Formula, Space group, Case, Theory, Remark, Surface energy γ [J/m2]
Pb1 Se2 Sn2 Te1 (112̄0), "P3m1, no. 156", 4.3 Å slab, r2SCAN, -, 0.2
Cu1 Ga1 O1 S1 (001), "P2₁/c, no. 14", 8.8 Å slab, PBEsol, -, 0.7
Mo1 N2 V1 (112̄0), "P6̄m2, no. 187", 8.4 Å slab, HSE12s, doubtful: it includes the strain energy of another functional's geometry, 2.7
CdS, R3m, "(11-20) surface, 4.1 Å film", PBEsol, -, 0.4
Ca1 Ir1 P1 (110), "I4₁md, no. 109", 11.7 Å slab, HSE06, doubtful: it includes the strain energy of another functional's geometry, 1.1
ordered CdS₀.₅Se₀.₅ (110), "I4̄2d, no. 122", 4.2 Å slab, HSE06, -, 0.3
MgLaNi2Si2, P-3m1, "(11-20) surface, 6.1 Å film", r2SCAN, -, 1.4
Co1 In5 (100), "I4/mcm, no. 140", 3.5 Å slab, WC, doubtful: it includes the strain energy of another functional's geometry, 0.8
HfZr3Pd2, P4mm, "(110) surface, 9.3 Å film", WC, doubtful: it includes the strain energy of another functional's geometry, 1.9
Cr1 Mo2 W1 (110), "P4mm, no. 99", 8.7 Å slab, PET-OMat-S (machine-learned potential), -, 2.9
O6 Sn1 Ti2 (101̄1), "P3̄1m, no. 162", 12.4 Å slab, LDA, doubtful: it includes the strain energy of another functional's geometry, 1.1
Ba1 Ca1 P2 Zn1 (100), "Cmc2₁, no. 36", 6.3 Å slab, r2SCAN, -, 0.9
Ir2ZnAl, Fm-3m, "(110) surface, 8.5 Å film", HSE06, doubtful: it includes the strain energy of another functional's geometry, 2.4
Cd1 Se4 Te1 Zn4 (100), "I4̄m2, no. 119", 8.2 Å slab, PBEsol, -, 0.4
Cr2SbTe6, P-31m, "(11-20) surface, 14.0 Å film", MACE-MPA-0 (machine-learned potential), not the ground state, 0.4
Ag2GaBO4, I-4, "(100) surface, 12.1 Å film", PBEsol, -, 1.1
Ag1 Bi1 F4 (110), "I4₁md, no. 109", 10.8 Å slab, LDA, doubtful: it includes the strain energy of another functional's geometry, 0.4
Br4 Hg1 Pb2 (001), "C2/m, no. 12", 21.7 Å slab, r2SCAN, -, 0.2
La1 Mg2 Sn2 Zn2 (112̄0), "R3̄m, no. 166", 7.0 Å slab, r2SCAN, -, 0.7
Ba1 Mg1 O2 (100), "P4/nmm, no. 129", 11.8 Å slab, HSE06, -, 0.9
Ni1 Pd2 Te4 (001), "C2/m, no. 12", 11.6 Å slab, HSE06, doubtful: it includes the strain energy of another functional's geometry, 0.6
Ge1 Hg1 S1 (112̄0), "P3m1, no. 156", 10.7 Å slab, PBEsol, -, 0.2
Mo4 V1 (001), "C2/m, no. 12", 8.0 Å slab, r2SCAN+SOC, -, 3.4
As1 Cd1 Na1 (010), "Pnma, no. 62", 8.9 Å slab, HSE06, doubtful: it includes the strain energy of another functional's geometry, 0.5
full-Heusler ScPd₂Pb (110), -, 7.0 Å slab, r2SCAN, -, 1.0
Bi2Se3, P21/m, "(100) surface, 7.2 Å film", PBEsol, -, 0.1
RuAl2, I4/mmm, "(101) surface, 11.7 Å film", r2SCAN, -, 2.5
S1 Sc2 (101̄0), "P6₃/mmc, no. 194", 8.9 Å slab, HSE06, doubtful: it includes the strain energy of another functional's geometry, 1.3
Co4 Fe1 Ni7 (001), "P1̄, no. 2", 18.0 Å slab, r2SCAN+rVV10, doubtful: it includes the strain energy of another functional's geometry, 2.6
Cd4 Hg1 S1 Te4 (112̄0), "R3m, no. 160", 9.0 Å slab, r2SCAN, -, 0.2
Ta3NbC, C2/m, "(110) surface, 6.3 Å film", PET-OMat-S (machine-learned potential), -, 2.9
La1 N2 O1 Ta1 (110), "Pmc2₁, no. 26", 9.9 Å slab, HISS, doubtful: it includes the strain energy of another functional's geometry, 1.9